HSE06@PBE run on Sn2S3Se (Pmc21), sheet, 2 layers (remark: doubtful) finished: conduction band minimum below the vacuum level = 5.00 eV
PW91 run on tetragonal copper(II) oxide(1 0 1) (No. 131), 10.3 Å film finished: surface energy σ = 0.81 J m⁻²
PBE+D3(BJ) run on delta-gallium(II) selenide, isolated sheet, 3 layers finished: hole conductivity effective mass (directional harmonic mean) = 1.781 m₀
DFT (PBEsol) run on monoclinic Mn-Fe-Pt-Ni compound Mn2Fe2Pt5Ni7 (No. 3) finished: average distance from Fe to its 12 nearest neighbors = 2.596 Å, average distance from Mn to its 12 nearest neighbors = 2.596 Å